Simulation summary

crystal & symmetry & theory & largest atomic magnetic moment [Bohr magnetons] & μ$_{0M}$ [T] & energetic preference for ferromagnetism over the lowest-lying alternative ordering [meV per magnetic atom] \\
\hline
LuRuO4 & P21212 & DFT-r2SCAN & 1.41 & 0.00 & -128 \\